Simulation summary

KTaO2 [P63/mmc] by DD-r²SCANH -> calculated minimum direct band gap 2.271 eV
inverse Heusler CoMn$_2$Ge by r²SCAN-L (remark: doubtful) -> density of electronic states g(E) within roughly 0.2 eV on either side of the Fermi level 0.636 states/eV per atom, average electron speed at the Fermi level 1.837 10⁵ m/s, spin polarization around the Fermi energy 99.29 %, highest spin moment of any atom 3.009 μB